First-principles data

Crystal & Space group & System & Theory & Remark & E_form [eV atom⁻¹] \\
\hline
La3RhAu & Cmcm, orthorhombic & - & PET-MAD-S 1.6 (machine-learned potential) & - & -0.75 \\
Co3IrGa4 & Pmmm, orthorhombic & - & DFT (LDA) & doubtful: it includes the strain energy of another functional's geometry & -0.32 \\
AlIn2Se3 & P1, triclinic & - & r2SCAN+D3(BJ) & - & -0.73 \\
CaGe2O5 & Pbam & - & DFT-HSE06 & - & -2.14 \\
Au3Cu3Ga & P63/m, hexagonal & - & BLYP & doubtful: it includes the strain energy of another functional's geometry & 0.06 \\
ordered In0.5Ga0.5P0.25Sb0.75 & R-3m, rhombohedral & - & PET-OMAD-S (machine-learned potential) & - & 0.01 \\
RhPtGe2 & Pmn21, orthorhombic & - & PET-OMat-S (machine-learned potential) & - & -0.53 \\
K2Cu2Si3C & I4mm, tetragonal & - & DFT-HSE06 & - & 0.63 \\
ordered ZrSi0.5Ge0.5O4 & I-4m2, tetragonal & - & DFT-HSE06 & - & -3.02 \\
SrCaPI & R3m, rhombohedral & - & BLYP & doubtful: it includes the strain energy of another functional's geometry & -1.55 \\
Sc3AlSe4Te2 & C2, monoclinic & - & DFT-HSE06 & - & -1.47 \\
ZrTaSnSe6 & Cm, monoclinic & freestanding sheet, 1-layer-thick film & vdW-DF-C09 & doubtful: it includes the strain energy of another functional's geometry & -0.74 \\
NiAgSe3 & C2/m, monoclinic & - & MACE-MPA-0 (machine-learned potential) & - & -0.15 \\
Ta4AuSiC2 & P-6m2 & - & r2SCAN+D3(BJ) & - & -0.56 \\
CaVCrB6 & Imm2 & - & MACE-MPA-0 (machine-learned potential) & - & -0.49 \\
Y2Se3 & Fddd, orthorhombic & - & DFT (LDA) & doubtful: it includes the strain energy of another functional's geometry & -1.92 \\